- aqueous hydrolysis of the Si-O bond of SiF3-OSi(NH2)3 (SiON cluster model) assisted by H3PO4, extra explicit waters: 3, etchant: 1 M, mechanism: associative: ωB97M-V/C-PCM//B3LYP-D4 (remark: this method missed its lab check; no saddle was found, so a constrained structure stands in for it) ΔG_TS1 relative to the sum of the isolated reactants (Si–O bond making, T = 25 °C) 21.4 kJ mol⁻¹
- the aqueous oxidation of the Si-H bond of Si(OSiH3)(SiH3)2-H (a cluster model of silicon's native oxide) by H2O2, 3 further explicit waters, etchant at 1 mol/L, multistep oxidation: PBE0-D3(BJ)/SMD//B3LYP-D4 (remark: this method missed its lab check; in ωB97M-V/SMD it lies below a neighboring minimum, so is no barrier from that side) free energy of TS1 with respect to the isolated reactants at 25 °C (Si–O formation with 2 H transfers) 69.8 kJ mol⁻¹
- H2PO4⁻-assisted Si–O hydrolysis step in the aqueous etching of SiO2 (modeled by the SiF3-OSi(OH)3 cluster), extra explicit waters: 3, etchant: 1 M, mechanism: associative: r2SCAN-D4/SMD//B3LYP-D4 (remark: this method missed its lab check; the vibrations don't confirm a saddle) ΔG_TS1 relative to the sum of the isolated reactants (Si–O bond making, T = 25 °C) 3.3 kJ mol⁻¹
- oxidation by H2O2 in water of the Ge–Si bond in SiGe under native oxide (modeled as a Ge(OSiH3)(SiH3)2-SiH3 cluster), microsolvated by 3 additional H2O, c(etchant) = 1 mol/L, oxidation in multiple steps: ωB97M-V/SMD//B3LYP-D4 (remark: this method missed its lab check; in ωB97M-V/SMD it lies below a neighboring minimum, so is no barrier from that side) ΔG_TS1 referenced to the separate reactants (Si–O bond making and H transfer, T = 25 °C) 69.9 kJ mol⁻¹
- reaction in which H2O2 in water oxidizes the gallium–arsenic bond of the GaAs model cluster Ga(OH)2(H2O)-AsH2, microsolvated by 3 additional H2O, c(etchant) = 1 mol/L, oxidation in multiple steps: ωB97M-V/C-PCM//B3LYP-D4 (remark: this method missed its lab check; probably too high, as this functional overestimates saddles with a long O-O bond; includes the metal's uptake of water; the metal may hold too few waters) Gibbs energy of the first transition state relative to the separated reactants (As-O forms, O-O breaks and 2 H transfers, 25 °C) 114.2 kJ/mol
- the aqueous cleavage of the Ge-O bond of GeF3-OGe(OH)3 (a cluster model of GeO2) by HF2⁻, 3 further explicit waters, etchant at 1 mol/L, associative path: ωB97M-V/C-PCM//B3LYP-D4 (remark: this method missed its lab check; no saddle was found, so a constrained structure stands in for it; in ωB97M-V/SMD it lies below a neighboring minimum, so is no barrier from that side) ΔG_TS1 referenced to the separate reactants (Ge–F bond making and H transfer, T = 25 °C) 5.2 kJ mol⁻¹
- aqueous oxidation of the Si-C bond of Si(OH)3-CH2SiH3 (a cluster model of SiC or SiCO) by H2O2 with F⁻, 1 mol dm⁻³ preassociated etchant, 3 further water molecules treated explicitly, oxidation in more than one elementary step: ωB97M-V/C-PCM//B3LYP-D4 (remark: this method missed its lab check; in ωB97M-V/SMD it lies below a neighboring minimum, so is no barrier from that side) ΔG_TS1 referenced to the separate reactants (Si–O bond making and H transfer, T = 25 °C) 67.6 kJ mol⁻¹
- H3O⁺-promoted hydrolysis of the Si–N bond of the Si3N4 model cluster Si(NH2)F2-NH2 in water, extra explicit waters: 3, etchant: 1 M, mechanism: associative: ωB97M-V/SMD//B3LYP-D4 (remark: this method missed its lab check; no saddle was found, so a constrained structure stands in for it; in ωB97M-V/SMD it lies below a neighboring minimum, so is no barrier from that side) ΔG_TS1 relative to the sum of the isolated reactants (Si–O bond making, T = 25 °C) 28.3 kJ mol⁻¹
- F⁻ attack on BF2–OSi(OH)3 with B–O bond rupture in water (molecular model of borosilicate glass), extra explicit waters: 3, etchant: 1 M, mechanism: associative: DLPNO-CCSD(T)/CBS//B3LYP-D4 plus ωB97M-V/SMD solvation (remark: this method missed its lab check; no saddle was found, so a constrained structure stands in for it; in ωB97M-V/SMD it lies below a neighboring minimum, so is no barrier from that side) ΔG_TS1 relative to the sum of the isolated reactants (B–O bond making, T = 25 °C) 14.2 kJ mol⁻¹
- aqueous cleavage of the Si-H bond of Si(OSiH3)(SiH3)2-H (a cluster model of silicon's native oxide) by water, in neat water with 3 additional explicit waters, associative route: ωB97M-V/C-PCM//B3LYP-D4 (remark: this method missed its lab check; in ωB97M-V/SMD it lies below a neighboring minimum, so is no barrier from that side) free energy of TS1 with respect to the isolated reactants at 25 °C (Si–O formation with 2 H transfers) 100.5 kJ mol⁻¹
- aqueous Si–N bond cleavage in Si(NH2)F2-N(SiH3)2 (Si3N4 cluster model) by H2O with the assistance of H3PO4, extra explicit waters: 3, etchant: 1 M, mechanism: associative: LC-ωPBE-D3(BJ)/SMD//B3LYP-D4 (remark: this method missed its lab check; in ωB97M-V/SMD it lies below a neighboring minimum, so is no barrier from that side) ΔG_TS1 relative to the sum of the isolated reactants (Si–O bond making, T = 25 °C) 32.6 kJ mol⁻¹, TS2 free energy referenced to the free reactants (H-transfer step, T = 25 °C) 6.1 kJ mol⁻¹
- breaking of the Ge-O bond in a cluster model of GeO2, GeCl2(OH)-OGeH3, by aqueous H2O2 along a pathway that preserves the latter's O-O bond, extra explicit waters: 3, etchant: 1 M, mechanism: associative: LC-ωPBE-D3(BJ)/SMD//B3LYP-D4 (remark: this method missed its lab check; in ωB97M-V/SMD it lies below a neighboring minimum, so is no barrier from that side) ΔG_TS1 referenced to the separate reactants (Ge–O bond making and H transfer, T = 25 °C) 37.2 kJ mol⁻¹, TS2 free energy referenced to the free reactants (H-transfer step, T = 25 °C) 45.7 kJ mol⁻¹
- the aqueous cleavage of the Ge-Si bond of Ge(OSiH3)(SiH3)2-SiH3 (a cluster model of SiGe under its native oxide) by F⁻, 3 further explicit waters, etchant at 1 mol/L, associative path: ωB97M-V/SMD//B3LYP-D4 (remark: this method missed its lab check; no saddle was found, so a constrained structure stands in for it) ΔG_TS1 relative to the sum of the isolated reactants (Ge–F bond making, T = 25 °C) 49.9 kJ mol⁻¹
- aqueous Si–Si hydrolysis of the silicon model cluster Si(OH)3–SiH3, 1 further explicit water, in pure water, associative path: LC-ωPBE-D3(BJ)/SMD//B3LYP-D4 (remark: this method missed its lab check; in ωB97M-V/SMD it lies below a neighboring minimum, so is no barrier from that side) ΔG_TS1 relative to the sum of the isolated reactants (Si–O bond making, T = 25 °C) 70.6 kJ mol⁻¹
- GeHF2-GeH3 + CH3COOOH reaction (aqueous Ge-Ge oxidation, cluster model of Ge), microsolvated by 3 additional H2O, c(etchant) = 1 mol/L, oxidation in multiple steps: LC-ωPBE-D3(BJ)/SMD//B3LYP-D4 (remark: this method missed its lab check; in ωB97M-V/SMD it lies below a neighboring minimum, so is no barrier from that side) ΔG_TS1 referenced to the separate reactants (Ge–O bond making and H transfer, T = 25 °C) 31.1 kJ mol⁻¹
- reaction in which H2O2 in water oxidizes the silicon–germanium bond of the SiGe model cluster Si(GeH3)2F-GeH3, microsolvated by 3 additional H2O, c(etchant) = 1 mol/L, oxidation in multiple steps: r2SCAN-D4/SMD//B3LYP-D4 (remark: this method missed its lab check; in ωB97M-V/SMD it lies below a neighboring minimum, so is no barrier from that side) ΔG_TS1 referenced to the separate reactants (Si–O bond making and H transfer, T = 25 °C) 38.4 kJ mol⁻¹
- the aqueous oxidation of the Si-Ge bond of Si(OSiH3)3-GeH3 (a cluster model of SiGe under its native oxide) by peracetic acid, 3 further explicit waters, etchant at 1 mol/L, multistep oxidation: LC-ωPBE-D3(BJ)/SMD//B3LYP-D4 (remark: this method missed its lab check; in ωB97M-V/SMD it lies below a neighboring minimum, so is no barrier from that side) ΔG_TS1 referenced to the separate reactants (Si–O bond making and H transfer, T = 25 °C) 65.4 kJ mol⁻¹
- wet-chemical Ge-Si bond oxidation in native-oxide-capped SiGe (cluster model Ge(OSiH3)3-SiH3) by aqueous HO2⁻, microsolvated by 3 additional H2O, c(etchant) = 1 mol/L, oxidation in multiple steps: r2SCAN-D4/SMD//B3LYP-D4 (remark: this method missed its lab check; the vibrations don't confirm a saddle) ΔG_TS1 relative to the sum of the isolated reactants (Ge–O bond making, T = 25 °C) 21.3 kJ mol⁻¹
- the aqueous cleavage of the Si-Ge bond of Si(GeH3)2(OH)-GeH3 (a cluster model of SiGe) by HF, 3 further explicit waters, etchant at 1 mol/L, associative path: LC-ωPBE-D3(BJ)/SMD//B3LYP-D4 (remark: this method missed its lab check; in ωB97M-V/SMD it lies below a neighboring minimum, so is no barrier from that side) free energy of TS1 with respect to the isolated reactants at 25 °C (Si–F formation with 2 H transfers) 61.8 kJ mol⁻¹, ΔG‡ of TS3 (step with 2 H transfers) with respect to the separated reactants at 25 °C 72.9 kJ mol⁻¹
- aqueous-phase oxidation of Si(SiH3)F2-SiH3 (a model cluster for silicon) by HO2⁻ at the Si-Si bond, microsolvated by 3 additional H2O, c(etchant) = 1 mol/L, oxidation in multiple steps: ωB97M-V/C-PCM//B3LYP-D4 (remark: this method missed its lab check; no saddle was found, so a constrained structure stands in for it) ΔG_TS1 relative to the sum of the isolated reactants (Si–O bond making, T = 25 °C) 18.6 kJ mol⁻¹
- aqueous cleavage of the Si-O bond of Si(CH3)3-OSi(OH)3 (a cluster model of a silylated oxide or low-k film) by HF, extra explicit waters: 3, etchant: 1 M, mechanism: associative: ωB97M-V/SMD//B3LYP-D4 (remark: this method missed its lab check; in ωB97M-V/SMD it lies below a neighboring minimum, so is no barrier from that side) free energy of TS1 with respect to the isolated reactants at 25 °C (Si–F formation with 2 H transfers) 100.9 kJ mol⁻¹, ΔG‡ of TS2 (Si–O scission with 2 H transfers, 25 °C) measured from the separated reactants 101.2 kJ mol⁻¹
- the aqueous oxidation of the Ge-Ge bond of Ge(GeH3)2F-GeH3 (a cluster model of germanium) by HO2⁻, 3 further explicit waters, etchant at 1 mol/L, multistep oxidation: LC-ωPBE-D3(BJ)/SMD//B3LYP-D4 (remark: this method missed its lab check; no saddle was found, so a constrained structure stands in for it; in ωB97M-V/SMD it lies below a neighboring minimum, so is no barrier from that side) ΔG_TS1 relative to the sum of the isolated reactants (Ge–O bond making, T = 25 °C) 16.3 kJ mol⁻¹
- H3PO4-mediated Si–O bond scission in the SiO2 model cluster Si(OSiH3)F2-OSiH3 in water, extra explicit waters: 3, etchant: 1 M, mechanism: associative: ωB97M-V/SMD//B3LYP-D4 (remark: this method missed its lab check; in ωB97M-V/SMD it lies below a neighboring minimum, so is no barrier from that side) ΔG_TS1 relative to the sum of the isolated reactants (Si–O bond making, T = 25 °C) 24.5 kJ mol⁻¹, relative Gibbs energy of TS2 (2 H transfers, 25 °C, separated reactants = 0) 53.2 kJ mol⁻¹
- Nb–N bond cleavage in NbO(OH)2-NHNbO(OH)2 (a cluster model of an oxidized niobium nitride surface) by HF in aqueous solution, 3 added explicit waters, c(etchant) = 1 mol/L, via initial addition of the new group to the metal: PBE0-D3(BJ)/SMD//B3LYP-D4 (remark: this method missed its lab check; in ωB97M-V/SMD it lies below a neighboring minimum, so is no barrier from that side; the vibrations don't confirm a saddle; includes the metal's uptake of water; the metal may hold too few waters; forms with a further bridge, which can be much lower, were left out) ΔG_TS1 referenced to the separate reactants (Nb–F bond making and H transfer, T = 25 °C) -31.4 kJ mol⁻¹